First-principles data

Q: What does PBEsol give for orthorhombic Ca$_{2}$Zn$_{4}$AlGa$_{3}$ (space group No. 21)?
A: The average volume per atom is 18.4 Å3/atom.

Q: What does MACE-MPA-0+D3(BJ) (machine-learned potential) give for BiAgBaS3 (space group P21/m)?
A: The E$_{f}$ is -1.00 eV atom⁻¹.

Task: estimate the r²SCAN result for tetragonal Ag$_{2}$ZnSiTe$_{4}$ (space group No. 82) (remark: doubtful).
Answer: ε$_{∞}$ (isotropic average) 9.225 and directionally averaged long-wavelength refractive index 3.037

Q: What does r²SCAN give for Ir6Zn3ZrAl2 (space group Immm) (-1.5% biaxial strain in the (100) plane)?
A: The a-axis lattice constant is 4.371 Å, the lattice parameter b is 6.019 Å, the cell length c is 12.69 Å, the ρ is 14.86 g cm⁻³, the nearest-neighbor distance averaged over all atoms is 2.569 Å and the shortest Zr nearest-neighbour distance is 2.685 Å.